Simulation summary

PbFCl-type SrFCl
functional: GGA-PBE
density: 3.861 g/cm³
mean distance to the nearest neighbour: 2.719 Å
lattice constant a: 4.163 Å
lattice constant c: 7.052 Å
mean distance from the Cl site to its 13 nearest neighbours: 3.311 Å
observed: a = 4.126 Å (PbFCl type)